DFT results

| formula | space group | system | method | remark | result |
|---|---|---|---|---|---|
| PbF(g) + e⁻ → Pb⁻(g) + F(g) | - | - | r²SCAN-D4//ωB97X-D3(BJ) | not checked against measurements | thermochemical reaction threshold ΔE(0 K) 3.52 eV |
| c-[CH(SiCl2)CHCHCHCH] adsorbed on MnP-structured RhSi(011) with Si termination (axis order b < a < c) | - | - | rev-vdW-DF2 | - | shortest Si–Rh bond length between adsorbate and surface 2.34 Å; shortest C–Si bond length between adsorbate and surface 1.94 Å; shortest C–Rh bond length between adsorbate and surface 2.41 Å; maximum Cl–Si bond distance in the adsorbate 2.14 Å; internal Si-C bond length of the adsorbate 1.89 Å; longest C-C bond length in the adsorbate 1.56 Å |
| orthorhombic Hf0.5Zr0.5O2(100) on amorphous SiO2 | - | Zr atom (bonded to 7 O at 2.03 to 2.26 Å; 6.3 Å into the orthorhombic Hf0.5Zr0.5O2 from the interface) in a stack | HSE06 ΔSCF | atoms' shifts narrowly missed their lab check; one small model of the interface; the alloy is an ordered stand-in | Zr 3d photoelectron peak shift in binding energy, zeroed at the mean line within the orthorhombic Hf0.5Zr0.5O2 film 0.07 eV |
| SiH3N(CH3)2* → SiH2N(CH3)2* + H* on the Si-terminated NiSi2(111) surface | - | - | rev-vdW-DF2 | - | TS Si···H distance (bond cleavage) 1.58 Å; imaginary frequency of the transition state (magnitude, rigid slab) 63 1/cm; net Bader charge on the adsorbate in the activated complex -0.30 e; ΔE_ZPE‡ for the forward reaction -0.05 eV |
| beta-gallium oxide | - | C_O-C_O, charge +2, on the O site with 3 Ga at 1.84 to 1.94 Å, atom: C with 1 C at 1.25 Å and 1 Ga at 2.01 Å, part of the defect | r2SCAN meta-GGA | leaves out electrons in basins with no nucleus | ground-state partial charge on carbon from Bader analysis -0.08 e |
| bixbyite yttrium oxide | - | N_O defect, charge +3, spin 1, about C1 symmetry, nucleus: O with 4 Y at 2.28 to 2.31 Å, 2.88 Å from the atom with the most spin | DD-PBE0 on HSE06 geometries | this charge is never the stable one | isotropic ¹⁷O HFCC -2.75 MHz; ¹⁷O anisotropic hfi parameter (A∥ − a)/2 -2.74 MHz; C_Q(¹⁷O) 1.02 MHz; local spin population from Voronoi analysis 0.029 electrons |
| magnesium oxide | - | Ni_Mg defect, neutral, 2 unpaired electrons | PBEsol (partly with r²SCAN force constants) + T-matrix and Boltzmann transport | the same calculation in r2SCAN missed its lab check; leaves out scattering by the defect's spin or reorientation | κ_lat(300 K) at a defect concentration of 1×10¹⁷ cm⁻³ 54.2 W/mK; lattice component of the thermal conductivity at 300 K with 1 × 10¹⁸ defects per cm³ 54.1 W/mK; κ_L at 300 K with 1 × 10¹⁹ defects/cm³ 52.9 W/mK; lattice contribution to the thermal conductivity at 300 K with 1 × 10²⁰ defects per cm³ 45.7 W/mK; κ_ph (T = 300 K, n_def = 1 × 10²¹ cm⁻³) 27.8 W/mK |
| hexagonal Mg3Pt | P63/mmc | r2SCAN structure | LAK | - | areal ballistic conductance for transport normal to the (0001) plane 0.675 ×10¹⁵ S/m²; areal ballistic conductance for transport normal to the (10-10) plane 0.659 ×10¹⁵ S/m²; areal ballistic conductance for transport normal to the (11-20) plane 0.644 ×10¹⁵ S/m²; areal ballistic conductance for transport normal to the (10-11) plane 0.686 ×10¹⁵ S/m² |
| gaseous IrH(PF3)4⁺ | - | doublet, cation of: hydridotetrakis(trifluorophosphine)iridium | ωB97X-D3(BJ) | - | lowest Hirshfeld spin population on one trifluorophosphine ligand 0.05; highest Hirshfeld spin population on one trifluorophosphine ligand 0.14 |
| reaction TaF5(CO)(g) → TaF5(g) + CO(g) | - | - | r²SCAN-D4//ωB97X-D3(BJ) | not checked against measurements | ΔE_diss(0 K) 0.41 eV |
| aluminum nitride | - | O_N-V_N, charge +1, spin 1/2, about Cs symmetry, nucleus: Al with 3 N at 1.88 to 1.92 Å, 2.92 Å from the atom with the most spin | r²SCAN on HSE06 geometries | the isotropic part lacks core polarization | ²⁷Al Fermi contact coupling A_iso 31.6 MHz; ²⁷Al anisotropic hyperfine constant b (A∥ = a + 2b) 8.98 MHz |
| the aqueous cleavage of the Si-O bond of Si(OH)3-OH by HF with HCl | - | 3 further explicit waters, etchant at 1 mol/L, its parts already together, associative path | LC-ωPBE-D3(BJ)/SMD//B3LYP-D4 | this method missed its lab check; the change with temperature is unreliable | log10(k_Eyring/s⁻¹) per bond at 80 °C with 1 mol/L pre-associated etchant 2.3 |
| amorphous Al2O3 surface with an OH density of 7.2 nm⁻² | - | reaction O-H* + Si(nBu)(OH)3 → O-Si(nBu)(OH)2* + H2O (Si(nBu)(OH)3 = butyltrihydroxysilane), 1.11 nm² cell, gas at 10 Pa | transition-state theory on rev-vdW-DF2//r²SCAN+rVV10 | this method missed its lab check on sticking probabilities; a lower path may exist; one patch of a glass that a learned potential made; the saddle covers only part of the step; the slab has a lower form; with estimated vibrations | log10 of the net rate per site in s⁻¹ at 150 °C, for this reaction in the absence of competing ones -1.1; log10 of the net rate per site in s⁻¹ at 250 °C, for this reaction in the absence of competing ones 1.2; log10 of the net rate per site in s⁻¹ at 350 °C, for this reaction in the absence of competing ones 0.6; log10 of the net rate per site in s⁻¹ at 450 °C, for this reaction in the absence of competing ones -0.1 |
| yttrium-doped wurtzite GaN (8.33% of cation sites) | - | stress-free, one quasi-random Ga44Y4N48 cell | HSE06 hybrid DFT | the same calculation in r2SCAN+rVV10 missed its lab check | optical dielectric constant normal to the c-axis 5.24; out-of-plane optical dielectric constant (parallel to c) 5.37 |
| tetragonal (P42/nmc) Hf0.5Zr0.5O2 doped with Al on 6.25% of the cation sites, with compensating vacancies on 1.56% and uncompensated vacancies on 1.56% of the O sites | - | stress-free, one quasi-random Hf15Zr15Al2O62 cell | DFT-LDA | not checked against measurements; the cell is held, and may deform if free | tr(ε_∞)/3 5.54 |
| cubic sodium chloride | Fm-3m | cleavage fracture on (111) planes, cut between atomic planes 1.62 Å apart, with Na outermost on one side and Cl on the other | r2SCAN meta-GGA | - | cleavage stress σ at an opening of 1.4 Å (unrelaxed) 12.4 GPa; cleavage stress σ at an opening of 1.47 Å (unrelaxed) 12.3 GPa; cleavage stress σ at an opening of 1.9 Å (unrelaxed) 11.6 GPa; cleavage stress σ at an opening of 2.6 Å (unrelaxed) 8.07 GPa; cleavage stress σ at an opening of 3.6 Å (unrelaxed) 3.20 GPa |
| Rh(acac)(CO) adsorbed on the Rh(211) surface | - | acac: acetylacetonate | r²SCAN+rVV10//rev-vdW-DF2 | the same calculation in rev-vdW-DF2 missed its lab check; the slab's lower magnetic state isn't used | formation energy relative to Rh(s), CH4(g), H2O(g) and H2(g) 5.25 eV |
| adsorbate-free Ir(111) | - | F atom (in F3S; bonded to S; one of 3 alike) of reacted SF6 (split into F3S (on Ir) and 3 × F (on Ir)), coverage 0.98 per nm² | PBEsol ΔSCF on r²SCAN+rVV10 geometries | its lab check passed, but had no case like this; other products may be lower | F 1s binding energy (referenced to the Fermi level, calibrated to one measured line) 686.48 eV |
| scission of AlF3* into AlF2* and F* on γ-TiAl(110) terminated by Al | - | - | rev-vdW-DF2 | this method puts whole depositions too far uphill | ΔE_rxn (species adsorbed separately) 0.50 eV |
| gallium nitride | - | Cr_Ga defect, charge +1, 2 unpaired electrons, no free-carrier scattering, 1e20 defects/cm³ | PBEsol (partly with r²SCAN force constants) + T-matrix and Boltzmann transport | the same calculation in r2SCAN missed its lab check on dopants that give free carriers; the defect's scattering is probably a little low; leaves out scattering by the defect's spin or reorientation; the change in the bonds probably reaches beyond the atoms calculated; from a small supercell, whose images affect the defect strongly | mean defect-induced phonon scattering rate at 1 THz 0.013 ns⁻¹; mean defect-induced phonon scattering rate at 1.5 THz 0.074 ns⁻¹; mean defect-induced phonon scattering rate at 2 THz 0.26 ns⁻¹; mean defect-induced phonon scattering rate at 3 THz 1.5 ns⁻¹; mean defect-induced phonon scattering rate at 4 THz 6.2 ns⁻¹; mean defect-induced phonon scattering rate at 6 THz 22 ns⁻¹ |
| α-AlF3 | R-3c | Mo on Al's site, with the pure elements as reservoirs | r²SCAN with HSE06 band edges | not checked against measurements | defect formation energy at mid-gap 5.66 eV; energetically most favorable charge state, Fermi level halfway between VBM and CBM 0.00 e |
| bare β-Si3N4(0001) | - | band of the C-H stretch of CH3 bonded to N (the 3rd highest in wavenumber of 3 such; one mode per cell) at the reacting site after the step Hf(NEtMe)4 → Hf(NEtMe)3* + NEtMe*, 1.5 nm² cell | rev-vdW-DF2 | not checked against measurements; the product may have lower forms | IR band intensity per simulation cell (electric field along the surface normal) 15 km/mol |
| HfO2/SiO2 doped with La on (001)-oriented Si | - | O atom (bonded to 3 Hf at 2.09 to 2.16 Å; 5.3 Å into the amorphous HfO2 from the SiO2/HfO2 interface nearest the channel's lower face) in a stack | r²SCAN ΔSCF on HSE06 geometries | atoms' shifts narrowly missed their lab check; one small model of the interface; includes this model's interface dipole | O 1s core-level shift relative to the mean binding energy inside the amorphous SiO2 on the channel's top face -2.14 eV |
| a shorted capacitor of wurtzite Al0.75Sc0.25N (0001) between Mo(110) electrodes | - | 8 cation planes thick, ordered alloy with zigzag chains of the rarer cation, bcc Mo strained to fit the film, abrupt single-domain model | PBEsol on r²SCAN+rVV10 geometries | not checked against measurements; the electrode is strained by up to 6.3% | electric field in the film perpendicular to the interfaces (positive in the polarisation direction) 4.2 MV/cm |
| gas-phase dissociative electron attachment e⁻ + Zr(SiMe3)Cl3 → ZrCl3 + SiMe3⁻ | - | - | ωB97M-V//ωB97X-D3(BJ) | not checked against measurements | thermochemical reaction threshold ΔE(0 K) 1.51 eV |
| the gas-phase reaction Al(vinyl)3 → AlH(vinyl)2 + C2H2 | - | - | transition-state theory on ωB97M(2)//PBE0-D3(BJ) | not checked against measurements | log10 k_uni (s⁻¹) in the high-pressure limit at 200 °C -8.8; log10 k_uni (s⁻¹) in the high-pressure limit at 300 °C -4.8; log10 k_uni (s⁻¹) in the high-pressure limit at 400 °C -1.9 |
| gas-phase reaction Pt(MeCp)Me3 + H2O → Pt(MeCp)Me2(OH) + CH4 | - | - | transition-state theory on ωB97M-V//PBE0-D3(BJ) | not checked against measurements; the barrier from the reactants' complex may be much higher | log10(k_obs/s⁻¹) under pseudo-first-order conditions, 100 Pa co-reactant, 200 °C -18.5; log10(k_obs/s⁻¹) under pseudo-first-order conditions, 100 Pa co-reactant, 300 °C -14.9; log10(k_obs/s⁻¹) under pseudo-first-order conditions, 100 Pa co-reactant, 400 °C -12.3 |
| SiF2 adsorbed on α-cristobalite SiO2(101) with 2.4 × 10¹⁴ OSiMe3 and 2.4 × 10¹⁴ OH per cm² | - | coverage 0.61 per nm², intact | r²SCAN+rVV10 | distant slab atoms move, so it may depend on the cell's size; one of several forms of this termination; at best metastable, as a reacted form is lower in r2SCAN+rVV10 | shortest bond from adsorbate Si to surface O 2.10 Å; length of the shortest O-H···F H-bond, measured from the surface H atom to the acceptor 1.89 Å; largest Si-F bond length change upon adsorption 0.044 Å |
| amorphous indium gallium zinc oxide with an atomic ratio of In:Ga:Zn = 2:3:1 | - | In atom (bonded to 5 O at 2.07 to 2.28 Å), defect-free, quenched sample 2 | r²SCAN with semicore states | such values missed their lab check, which had only other elements; a learned potential made the glass | ¹¹⁵In nuclear quadrupole coupling constant (C_Q) 253 MHz |
| the aqueous oxidation of the Ge-H bond of Ge(SiH3)2(OH)-H (a cluster model of SiGe) by HO2⁻ | - | 3 further explicit waters, etchant at 1 mol/L, multistep oxidation | ωB97M-V/C-PCM//B3LYP-D4 | this method missed its lab check; probably too high, as this functional overestimates saddles with a long O-O bond | G(TS2) − G(separated reactants) at 25 °C (TS2: H–O formation, Ge–H and O–O cleavage) 113.8 kJ/mol |
| insertion GeCl4(g) + SiF2(g) → GeCl3SiClF2(g) | - | - | ωB97X-D3(BJ) | - | R_Ge–Cl (reacting bond in reactant 1) 2.11 Å; Mayer bond index for the Ge-Cl bond that reacts in the first reactant 1.12; Hirshfeld atomic charge on germanium in reactant 1 0.42 e |
| antipolar o-ZrO2 (100) film (Pbca, freestanding, 6 cation layers thick) | - | indexed on a 10.1 × 5.3 × 5.1 Å cell, with 2 NH3 taken up on each face per 27 Å² cell | r²SCAN+rVV10 | not checked against measurements | average Bader charge per cation in cation layer 1 from each surface, both sides averaged 2.62 e; average Bader charge per cation in cation layer 2 from each surface, both sides averaged 2.67 e; average Bader charge per cation in cation layer 3 from each surface, both sides averaged 2.68 e |